DFT results

Crystal & Case & Theory & Remark & Result \\
\hline
polar o-phase (Pca21) Hf$_{0.5}$Zr$_{0.5}$O$_2$ (010) film with 5 layers of metal ions and vacuum on both sides & polarization along the c axis, alternating Hf/Zr layers, bare surfaces & r2SCAN+rVV10 & this method missed its lab check & relaxation of the metal-layer spacing d_1,2 compared with the bulk crystal (first layer on the side with the higher vacuum energy level) -0.3 %; relaxation of the metal-layer spacing d_2,3 compared with the bulk crystal (first layer on the side with the higher vacuum energy level) -1.6 %; relaxation of the metal-layer spacing d_3,4 compared with the bulk crystal (first layer on the side with the higher vacuum energy level) 0.4 %; relaxation of the metal-layer spacing d_4,5 compared with the bulk crystal (first layer on the side with the higher vacuum energy level) -3.5 % \\
uncovered W(110) surface & reaction SiH2Cl2 → SiH2Cl* + Cl* (dissociative adsorption), lateral cell area of 1.13 nm² & RPBE//r2SCAN+rVV10 & r2SCAN+rVV10 missed its lab check on barriers; a barrierless path may exist; a lower path may exist & forward reaction barrier from the adsorbed state 0.05 eV; transition state energy with respect to the isolated reactants -1.74 eV; reverse activation energy 0.70 eV \\